Calculated properties

Formula  Symmetry  System  Functional  Remark  Highest-frequency Γ mode without LO–TO splitting [cm^-1]
VIr3  Pm-3m  +3% uniaxial strain along [001]  WC  without LO-TO splitting  184